Calculated properties

According to transition-state theory on r2SCAN+rVV10, the reaction Cl* + B2H6 → H* + B2H5Cl on Cl/Si0.5Ge0.5(100)-(2×1) (two Cl per dimer, one on each atom) (supercell area 1.22 nm², p_gas = 10 Pa) (remark: this method missed its lab check on sticking probabilities; a lower path may exist; one random arrangement of the alloy) has a log10 of the net rate per site in s⁻¹, ignoring competing reactions (150 °C) of -17.1, a log10 of the net rate per site in s⁻¹, ignoring competing reactions (250 °C) of -13.6, a log10 of the net rate per site in s⁻¹, ignoring competing reactions (350 °C) of -11.2 and a log10 of the net rate per site in s⁻¹, ignoring competing reactions (450 °C) of -9.4.
At the r2SCAN-D4//ωB97X-D3(BJ) level, gaseous RuOI2 (name: diiodooxoruthenium) (remark: a ground state's spin is unsure) shows an electronic energy of the triplet relative to the singlet of -0.02 eV.